## intermetallic Mo₆IrAl (space group Pm3̄)
PBEsol results
theoretical energy gap: 0.00 eV

## cadmium zinc telluride (CdZn₅Te₆) (space group P4̄m2)
evGW0@r2SCAN results
theoretical energy gap: 2.29 eV

## GaPSSe3 (space group P1)
PET-OMAD-S (machine-learned potential) results
atomic volume: 24.4 Å³ per atom

## nickel bismuth telluride (Ni₅BiTe₂) (space group I4/mmm)
r2SCAN results
average DOS within approximately ±0.2 eV of the Fermi level: 0.674 states/eV per atom

## intermetallic ZnGa₂ (space group Fm3̄m)
r2SCAN+rVV10 results
directionally averaged bare plasma frequency: 9.215 eV
ρ × λ (directional average): 8.103 10⁻¹⁶ Ω m²

## intermetallic Sr₂NaLaIr (space group P4/mmm)
r2SCAN results
ρ0 × λ (∥ c): 30.14 10⁻¹⁶ Ω m²

## Na₆H₄IBr (space group C2/m)
PET-OMat-S (machine-learned potential) results
G_Hill: 8.71 GPa
Hill-averaged Young's modulus: 22.39 GPa
ν (Hill average): 0.284
longitudinal sound velocity vl (polycrystalline): 3.495 km s⁻¹
polycrystalline shear wave velocity: 1.918 km s⁻¹
elastic-constant Debye temperature TD: 233.1 K

## GaAl₄As₃Sb₂ (space group R3m)
PBEsol results
polycrystalline shear wave velocity: 2.869 km s⁻¹
elastic-constant Debye temperature TD: 324.1 K